{"formula": "Ga-for-Si substitution near the interface of a-SiO2 capping a-InGaZnO4 (model 2)", "case": "layer: amorphous SiO2, distance from interface 1: 2.8 Å, bonded atoms: 4 O", "xc": "DFT-r2SCAN", "remark": "one site in one model; shallow levels aren't counted; a charge that is stable in HSE06 wasn't tried in r2SCAN", "thermodynamically stable charge state for all Fermi levels in the gap of amorphous InGaZnO4 [e]": -1}